γ-Cu3SbS3 / r²SCAN with the gap of HSE06, with independent particles / largest principal refractive index at 1550 nm: 3.06
K2TeS2 in Cmc21 / r²SCAN+rVV10 / ΔHf: -1.0 eV per atom
Ba3Er4O9 in R32 / r²SCANh / ΔHf: -3.6 eV per atom
Si(SeO4)2 in C2/c / DD-RSH-CAM with spin-orbit coupling / computed excess of the smallest direct bandgap over the fundamental bandgap at the DD-RSH-CAM level: 0.00 eV
BiSbTe in Pnma, No. 62 / r2SCAN / r2SCAN λep at 0.05 e⁻/atom doping: 0.462 / logarithmic average phonon frequency ω_log at a doping of 0.05 electrons per atom in r2SCAN: 6.4 meV / superconducting Tc from an anisotropic r2SCAN calculation with 0.05 extra electrons/atom: 0.7 K / r2SCAN superconducting Tc for n-type doping of 0.05 electrons/atom: 0.6 K
Fe5GaAl2 in P4/mmm, No. 123 / r2SCAN / total magnetic moment per atom: 0.9 Bohr magnetons per atom
m-LaVO4, temperature: 900, bands: hse06, carriers: electrons, doping: 19 / AMSET without the carriers' screening of phonons (r²SCAN's bands fitted to HSE06's, with spin-orbit coupling) / AMSET electron drift mobility at T = 900 K: 0.0 cm²/(V s) / AMSET electron mobility along the second-best axis at 900 K: 0.0 cm²/(V s) / Fröhlich scattering fraction for electrons in the impurity-free crystal at 900 K: 96 % / 1/τ_POP (electrons, pure crystal, 900 K): 1640.3 per ps / electron drift mobility μ computed using AMSET at a carrier density of 10¹⁹ cm⁻³ and 900 K: 0.0 cm²/(V s) / electron conductivity σn at 900 K (10¹⁹ electrons/cm³, AMSET): 0.00 S/cm
KCu3P3O8F6 in C2/c / r²SCAN+U+rVV10 (remark: the magnetic order is undecided) / highest magnetic moment on any atom: 0.79 Bohr magnetons / Js: 0.13 T / E(lowest non-FM order) − E(FM): 0.0 meV per magnetic atom